Calculated properties

r2SCAN run on Hf3S (Cmcm) finished: atomic volume = 19 A^3/atom
r²SCAN+rVV10 run on Ga3OCl5 (P-1) finished: ρ = 2.99 g/cm³, energy relative to the most stable decomposition products = 34 meV/atom, crystal binding energy relative to isolated atoms = 3.46 eV atom⁻¹
r2SCAN run on LaY2Si6N11 (P4bm) finished: bulk modulus K = 161 GPa
r2SCAN run on La2NiP2 (P6_3/mmc) finished: bulk modulus K = 96 GPa
r²SCAN, with independent particles run on TaCo4Ga3 (I4/mmm) finished: thin-film extinction coefficient (k) at λ = 193 nm = 2.36, refractive index n of the film at 193 nm = 2.23, layer thickness d (OD = 3, λ = 193 nm) = 44 nm
r2SCAN run on Zn3NF3 (Pm-3m) finished: bulk modulus K = 144 GPa
r2SCAN run on (110)-oriented Pd2TiO6 surface (P4_2/mnm) finished: surface energy σ = 1.2 J/m²
r2SCAN run on scandium monosulfide (P6_3/mmc) finished: rigidity modulus = 65 GPa, Young's modulus = 163 GPa